r2SCAN run on MgTeO4 (Pnc2) finished: V_zz(Mg) = -1.17 ×10²¹ V/m², Mg quadrupolar asymmetry parameter η_Q = 0.16, absolute value of the nuclear quadrupole coupling constant of magnesium = 5.61 MHz, frequency of the uppermost Mg NQR line = 1.67 MHz, V_zz(Te) = -28.2 ×10²¹ V/m², Te quadrupolar asymmetry parameter η_Q = 0.03